Simulation summary

r2SCAN+rVV10 predicts that polar orthorhombic (Pca21) HfO2 with Sr on 3.12% of the cation sites and compensating vacancies on 1.56% of the O sites ((001) film at +3% biaxial strain, one quasi-random Hf31SrO63 cell) has a mean Born effective charge of Sr of 2.62 e, a mean Born effective charge of Hf of 5.17 e and a mean Born effective charge of O of -2.58 e.
r2SCAN+rVV10 gives monoclinic (P21/c) Hf0.5Zr0.5O2 with Sr on 3.12% of the cation sites and compensating vacancies on 1.56% of the O sites (clamped to the polar phase's (001) plane at -1% biaxial strain, in its own lowest orientation, one quasi-random Zr16Hf15SrO63 cell) a mean Born effective charge of Sr of 2.68 e, a mean Born effective charge of Hf of 5.16 e, a mean Born effective charge of Zr of 5.23 e and a mean Born effective charge of O of -2.60 e.